With HSE06 on r²SCAN geometries, we obtain for an In atom (bonded to 5 O; 3.77 Å from the defect) at an O vacancy (charge +2; the missing O was bonded to 2 In and 1 Ga; nearest metals In at 2.6 Å, In at 2.6 Å, Zn at 2.8 Å, In at 2.9 Å and Ga at 3.1 Å) in a-InGaZnO₄ (cooling rate 270 K/ps) (remark: such values missed their lab check, which had only other elements; a learned potential made the glass) a ¹¹⁵In NQCC (C_Q) of 111 MHz. With r²SCAN on r²SCAN+rVV10 geometries, we obtain for a freestanding Hf₀.₅Zr₀.₅O₂ membrane with (110) faces and 2 cation layers, derived from the centrosymmetric Pbcn polymorph (Miller indices referred to a 5.0 × 5.7 × 5.2 Å cell, alternating Hf and Zr planes, clean surface) (remark: not checked against measurements; the film left that phase as it relaxed, and what it became depends on the search) a surface excess energy per unit area relative to the parent crystal, averaged over both sides of 1.420 J m-2, an energy above the bulk monoclinic (P21/c) polymorph of 978.2 meV per cation and a magnitude of the vacuum-level step across the film of 0.00 eV. With DFT (r2SCAN), we obtain for an O atom (bonded to 1 Ga and 3 Zn at 1.85 to 2.43 Å) in amorphous Ga-Zn-O with Ga:Zn = 1:1 (defect-free quenched configuration #1) (remark: such values missed their lab check; a learned potential made the glass) a nuclear quadrupole coupling constant C_Q of ¹⁷O of 4.02 MHz and a η (EFG) of 0.60. With DD-PBE0 on HSE06 geometries, we obtain for a titanium–vacancy defect pair (Ti(Si)–Va(C)) in 4H-SiC (4H polytype, charge -1, spin 1/2, on the hexagonal site of C and the quasi-cubic site of Si, about Cs symmetry, nucleus: Si with 3 C at 1.89 to 1.92 Å, 2.75 Å from the atom with the most spin, mean of 2 alike) (remark: the isotropic part lacks core polarization) a ²⁹Si a_iso of -147 MHz and a ²⁹Si anisotropic HFCC A_aniso (A∥ = A_iso + 2A_aniso) of -19.0 MHz. With ωB97X-D3(BJ), we obtain for the transition state of the gas-phase silylation MoO2I2 + Si2H6 → MoO2(SiH3)I + SiH3I (singlet path) a distance between the Si and I atoms of the bond being made of 2.86 Å and a Mayer bond order of the forming Si-I bond of 0.55. With ωB97M-V/SMD//B3LYP-D4, we obtain for the Hf-N bond-breaking reaction in wet etching of an oxidized hafnium nitride surface (modeled as the cluster Hf(OH)₃-NHHf(OH)₃) by aqueous HCl (3 additional explicit water molecules, 1 M preassociated etchant, incoming ligand binds to the metal first) (remark: this method missed its lab check; the metal has fewer neighbors than in many solids, so may react far more easily than its film; the metal may hold too few waters; ωB97M-V's barriers on metals are below measured ones; forms with a further bridge, which can be much lower, were left out) a gas-phase electronic contribution to the activation free energy at 25 °C of 92.8 kJ/mol, a continuum solvation contribution to ΔG‡ at 25 °C of -34.9 kJ/mol, a zero-point energy contribution to the Gibbs free energy of activation at 25 °C of 0.1 kJ/mol, a thermal enthalpy term in the activation free energy at 25 °C of -3.9 kJ/mol and a −TΔS contribution to ΔG‡ at 25 °C of 8.5 kJ/mol. With B2GP-PLYP-D3(BJ)//ωB97X-D3(BJ), we obtain for the gas-phase ion-pair formation e⁻ + GeCl3(OiPr) → GeCl2(OiPr)⁺ + Cl⁻ + e⁻ (remark: not checked against measurements) a 0 K thermochemical threshold energy of 8.12 eV. Calculations on the reaction MoO2Cl2 → MoO2Cl2* (between the inhibitors) at a full inhibitor layer of pyridine (bound by pyridine → C5H4N* + H*; 3.8 per nm²) on bare TiSi₂ (C54) (001) (in-plane cell area 1.57 nm²) with r²SCAN+rVV10 (remark: not checked against measurements; the slab has a lower form) yield an energy of the adsorbed products relative to the separated reactants of -2.23 eV. Calculations on the model's 2 Si atoms bonded to three Si and one O in the Si in a stack of Si(001)-supported HfO₂/SiO₂ containing La dopants with PBEsol on HSE06 geometries (remark: atoms' shifts narrowly missed their lab check; one small model of the interface; the frozen core made Si's shifts 12% too large in test molecules) yield a mean Si 2p chemical shift (initial state) from the average binding energy in the bulk-like Si region of 0.76 eV, a minimum Si 2p binding energy shift without final-state screening, measured from the average line inside the silicon of 0.57 eV and a highest Si 2p core-level binding-energy shift without final-state effects, measured from the mean line inside the silicon of 0.94 eV. Calculations on H2O adsorbed on a full inhibitor layer of butanal (bound by butanal → C4H7O* + ½ H2; 5.9 per nm²) on bare Mo(110) (1.54 nm² cell) with optB88-vdW//r²SCAN+rVV10 (remark: r2SCAN+rVV10 missed its lab check on layers' densities and losses; the reference surface relaxed to a lower form) yield a non-dissociative adsorption energy (negative if bound) of -0.14 eV. Calculations on [CuF(OH)(H₂O)₃] in water (square pyramidal, doublet) with ωB97M-V/SMD//B3LYP-D4 with no outer waters yield a bond order between copper and fluorine from Wiberg analysis of 0.21, a WBI(Cu–OH) of 0.32, a lowest Cu–OH2 Wiberg bond index of 0.07 and a max. WBI(Cu–OH2) of 0.14. With rev-vdW-DF2//r²SCAN+rVV10, we obtain for the reaction Mo(CO)6 → Mo(CO)5* + CO (neutral ligand's displacement) on hydroxylated monoclinic-phase HfO₂ (1̄11), OH site density 2.3 per nm² terminal plus 2.3 per nm² bridging (in-plane supercell area 1.31 nm²) (remark: not checked against measurements) a reaction energy from separated reactants to separated products of 0.22 eV, an energy change from separated reactants to products still adsorbed on the surface of -0.12 eV and an energy cost of desorbing the gaseous product from the surface of 0.34 eV.